| Compound | Symmetry | Theory | Ordinary-ray index of refraction at a wavelength of 589 nm | Refractive index along the c axis at 589 nm |
|---|---|---|---|---|
| Bi1 Li1 O1 Sr2 | #123 | r²SCAN shifted to the HSE06 gap | 3.30 | 3.00 |